{"compound": "Pd2Sb", "space_group": "P2_1/m, No. 11", "system": "no spin", "measured": "Pd2Sb (naldrettite, Cmc21): density 10.694 g/cm³ (calculated from X-ray cell)", "method": "DFT-r2SCAN", "theoretical density [g/cc]": 10.53, "cohesive energy [eV/atom]": 4.01, "DOS at EF [per eV per atom]": 0.434}
{"compound": "Li3Co2O5", "space_group": "P-1, No. 2", "method": "r2SCAN+U", "theoretical density [g/cc]": 4.55, "energy above the lowest-energy combination of other phases [meV per atom]": 26}
{"compound": "C2N3Br3", "space_group": "P2_1, No. 4", "method": "r2SCAN+D4", "theoretical density [g/cc]": 3.04, "energy above the lowest-energy combination of other phases [meV per atom]": 350}
{"compound": "RbSrSb", "space_group": "P4/nmm, No. 129", "method": "DFT-r2SCAN", "theoretical density [g/cc]": 3.54, "energy above the lowest-energy combination of other phases [meV per atom]": 17, "cohesive energy [eV/atom]": 2.66}
{"compound": "LiTlZn2Te4", "space_group": "I-42m, No. 121", "method": "r2SCAN+rVV10", "theoretical density [g/cc]": 5.79, "energy above the lowest-energy combination of other phases [meV per atom]": 38, "cohesive energy [eV/atom]": 2.69}
{"compound": "Cs3SbSe4", "space_group": "I-43m, No. 217", "system": "no spin", "method": "DFT-PBE", "theoretical density [g/cc]": 4.00, "cohesive energy [eV/atom]": 2.79}
{"compound": "NiAs-type TiSb", "space_group": "P6_3/mmc, No. 194", "method": "DFT-r2SCAN", "theoretical density [g/cc]": 6.39, "energy above the lowest-energy combination of other phases [meV per atom]": -53, "cohesive energy [eV/atom]": 4.18, "DOS at EF [per eV per atom]": 0.83}
{"compound": "Tl2BaPbTe4", "space_group": "I-42m", "method": "r2SCAN+rVV10", "theoretical density [g/cc]": 7.60, "energy above the lowest-energy combination of other phases [meV per atom]": 91, "cohesive energy [eV/atom]": 3.21, "DOS at EF [per eV per atom]": 0.41}
{"compound": "Rb5I3BrCl", "space_group": "Imm2, No. 44", "method": "r2SCAN+rVV10", "theoretical density [g/cc]": 3.47, "cohesive energy [eV/atom]": 2.99}
{"compound": "Fe4CoNiAs6", "space_group": "P2_1/m, No. 11", "method": "DFT-r2SCAN", "theoretical density [g/cc]": 7.85, "energy above the lowest-energy combination of other phases [meV per atom]": 59, "cohesive energy [eV/atom]": 3.90, "DOS at EF [per eV per atom]": 0.33}
{"compound": "Hg3Te2I2", "space_group": "Pmmn, No. 59", "system": "no spin", "measured": "Hg3Te2I2 (monoclinic, C2/c): density 7.508 g/cm³ (calculated from X-ray cell)", "method": "r2SCAN+rVV10", "theoretical density [g/cc]": 7.32, "cohesive energy [eV/atom]": 1.72}
{"compound": "Be11C4N2", "space_group": "Amm2, No. 38", "method": "r2SCAN+rVV10", "theoretical density [g/cc]": 2.43, "energy above the lowest-energy combination of other phases [meV per atom]": 58, "cohesive energy [eV/atom]": 5.42}
{"compound": "Ba3In2UO9", "space_group": "P-3m1, No. 164", "method": "DFT-r2SCAN", "theoretical density [g/cc]": 7.31, "energy above the lowest-energy combination of other phases [meV per atom]": -25, "cohesive energy [eV/atom]": 5.63}
{"compound": "CoCl", "space_group": "F-43m", "method": "r2SCAN+rVV10", "theoretical density [g/cc]": 4.18, "cohesive energy [eV/atom]": 3.34}
{"compound": "RbBiF6", "space_group": "R-3", "method": "DFT-PBE", "theoretical density [g/cc]": 4.40, "energy above the lowest-energy combination of other phases [meV per atom]": -203, "cohesive energy [eV/atom]": 3.50}
{"compound": "Gd4In2O9", "space_group": "C2/m, No. 12", "method": "DFT-r2SCAN", "theoretical density [g/cc]": 8.06, "energy above the lowest-energy combination of other phases [meV per atom]": 19, "cohesive energy [eV/atom]": 6.18}
{"compound": "Pb2BiO2I3", "space_group": "P4mm, No. 99", "method": "r2SCAN+rVV10", "theoretical density [g/cc]": 7.79, "energy above the lowest-energy combination of other phases [meV per atom]": 92, "cohesive energy [eV/atom]": 3.33}
{"compound": "MnTi2N2", "space_group": "P4/nmm", "method": "DFT-r2SCAN", "theoretical density [g/cc]": 5.76, "cohesive energy [eV/atom]": 5.94, "DOS at EF [per eV per atom]": 0.469}
{"compound": "RbCuTa2Te5", "space_group": "P2_1/m, No. 11", "method": "DFT-r2SCAN", "theoretical density [g/cc]": 6.82, "cohesive energy [eV/atom]": 4.05, "DOS at EF [per eV per atom]": 0.14}
{"compound": "NaCaSb", "space_group": "P-62m, No. 189", "method": "DFT-r2SCAN", "theoretical density [g/cc]": 3.54, "energy above the lowest-energy combination of other phases [meV per atom]": -27, "cohesive energy [eV/atom]": 2.86}
{"compound": "12R-Rb2LiFeF6", "space_group": "R-3m", "method": "r2SCAN+U", "theoretical density [g/cc]": 4.05, "energy above the lowest-energy combination of other phases [meV per atom]": -10}
{"compound": "Na2Lu2FeO5", "space_group": "C2/m, No. 12", "method": "r2SCAN+U", "theoretical density [g/cc]": 6.82, "energy above the lowest-energy combination of other phases [meV per atom]": 35}
{"compound": "PbHfO3", "space_group": "P4mm, No. 99", "method": "r2SCAN+rVV10", "theoretical density [g/cc]": 10.18, "energy above the lowest-energy combination of other phases [meV per atom]": 24, "cohesive energy [eV/atom]": 6.47}
{"compound": "Na2CdGeSe4", "space_group": "I-42m", "method": "r2SCAN+rVV10", "theoretical density [g/cc]": 4.01, "energy above the lowest-energy combination of other phases [meV per atom]": 70, "cohesive energy [eV/atom]": 3.09}
{"compound": "Cs3Fe2O4", "space_group": "Immm, No. 71", "method": "r2SCAN+rVV10", "theoretical density [g/cc]": 4.49, "cohesive energy [eV/atom]": 4.11}
{"compound": "ScPd2Si2", "space_group": "I4/mmm, No. 139", "method": "DFT-r2SCAN", "theoretical density [g/cc]": 6.52, "energy above the lowest-energy combination of other phases [meV per atom]": -12, "cohesive energy [eV/atom]": 5.16, "DOS at EF [per eV per atom]": 0.51}
{"compound": "rocksalt CsCl", "space_group": "Fm-3m, No. 225", "measured": "density 3.23 g/cm³ (halite type, high-temperature phase); CsCl (Pm-3m): cohesive energy 649 kJ/mol (enthalpy of atomization)", "method": "DFT-PBE", "theoretical density [g/cc]": 3.15, "energy above the lowest-energy combination of other phases [meV per atom]": -1269, "cohesive energy [eV/atom]": 3.08}
{"compound": "Pt4CuAl3", "space_group": "Pbam, No. 55", "method": "DFT-PBE", "theoretical density [g/cc]": 13.12, "cohesive energy [eV/atom]": 5.29, "DOS at EF [per eV per atom]": 0.42}
{"compound": "RbAg3Br4", "space_group": "Pmn21", "method": "DFT-r2SCAN", "theoretical density [g/cc]": 4.52, "energy above the lowest-energy combination of other phases [meV per atom]": 48, "cohesive energy [eV/atom]": 2.63}
{"compound": "Mn2VO6", "space_group": "P1, No. 1", "method": "r2SCAN+U", "theoretical density [g/cc]": 4.84, "energy above the lowest-energy combination of other phases [meV per atom]": 66}
{"compound": "kesterite-type Cu2ZnGeS4", "measured": "Cu2ZnGeS4 (orthorhombic wurtz-stannite, Pmn21): density 4.35 g/cm³ (calculated from X-ray cell)", "method": "r2SCAN+rVV10", "theoretical density [g/cc]": 4.46, "cohesive energy [eV/atom]": 3.86}
{"compound": "PbIBr", "space_group": "Pnma, No. 62", "method": "DFT-r2SCAN", "theoretical density [g/cc]": 6.62, "energy above the lowest-energy combination of other phases [meV per atom]": 25, "cohesive energy [eV/atom]": 2.69}